DFT results

We ran PBEsol on defect chalcopyrite zinc aluminum telluride and found that its Debye characteristic temperature from elastic data is 217.9 K.
When NbRh$_2$ (space group Cmcm, No. 63) is calculated with PBEsol, the Debye characteristic temperature from elastic data is 394.1 K.
When BaSn$_3$Te$_4$ (space group Pm$\bar{3}$m, No. 221) is calculated with LDA, the Debye characteristic temperature from elastic data is 193.5 K.
We ran PBEsol on BaAgSn (space group P-6m2) and found that its Debye characteristic temperature from elastic data is 181.9 K.